First-principles data

* Cd3SSe2 (space group P31m), Te substituting for Se (site 2 of 2), 1 in 12: MS-B86bl (remark: doubtful: it includes the strain energy of another functional's geometry) substitutional energy 0.32 eV
* SrWO4 (strontium tungstate) (space group No. 15), point defect Au_W, 1 in 4: evGW0@r2SCAN calculated energy of the lowest unoccupied state relative to the highest occupied state 1.903 eV
* HfPt2Cu, (100) film, about 8 Å thick ({110} on the underlying tetragonal axes), with Ag for the outermost Cu: LDA electronic density of states near the Fermi level (within about 0.2 eV) 0.774 states/eV per atom
* Sb2Se2S, sheet: LDA calculated electronic band gap 0.80 eV
* β-OsP4 (space group P-1), (001) surface, 11.7 Å film: r2SCAN mean nearest-neighbor separation 2.220 angstrom, film thickness (nucleus to nucleus) 10.78 angstrom, shortest interatomic distance d_min 2.183 angstrom
* TiTa2Mo3 (space group No. 123): EAM (force field) c44 99.53 GPa, Hill-averaged Poisson ratio 0.316, isotropic aggregate VP 5.242 km s⁻¹, polycrystalline transverse sound velocity 2.721 km s⁻¹, θD^el 355.5 K
* BaRhPtIn2 (space group P4/nmm), (100) surface, 9.3 Å film: PET-OMat-S (machine-learned potential) surface energy per unit area 0.71 J m⁻²
* Hf3AlCN (space group No. 164), neutral point defect Hf_i, 48-atom cell: PBEsol electronic density of states near the Fermi level (within about 0.4 eV) 0.355 states/eV per atom
* SnGe5 (space group No. 1), point defect Si_Sn (site 2 of 2), 1 in 6: r2SCAN substitutional energy -0.09 eV
* NbNi2 (space group No. 194), (10-10) surface, 8.2 Å film: HSE03 calculated electronic band gap 0.00 eV
* U2N2Te (space group No. 139), (101) surface, 11.0 Å film: PBEsol+D3(BJ)-ATM work function 2.19 eV
* Cd4ZnTe5 (space group No. 8), (010) surface, 4.5 Å film: r2SCAN+SOC (remark: doubtful: it includes the strain energy of another functional's geometry) surface energy per unit area 0.23 J m⁻²